DFT results

| Compound | Symmetry | System | Theory | Density of states within about 0.4 eV of the Fermi energy [states/eV per atom] |
|---|---|---|---|---|
| Y2C electride | R-3m | - | PBEsol | 0.819 |
| Ta4Ti4SiGe3 | Amm2 | at the lattice parameters of Zr4Ta4SiGe3 | HSE06 | 0.457 |
| Pt5PdGe3 | Amm2 | - | HSE06 | 0.170 |
| NiAg4 | C2/m | - | SOGGA | 0.616 |